Computed values

Crystal	Symmetry	Method	Result
β-TiBr3	P63/mcm	HSE06	calculated minimum direct band gap 2.39 eV
NbNi12Sn3	P4/mmm	r2SCAN	V_zz(Nb) 2.78 ×10²¹ V/m²; electric field gradient asymmetry η at the niobium nucleus 0.00; magnitude of e²qQ/h at the Nb site 21.5 MHz; max. NQR freq. (Nb) 3.58 MHz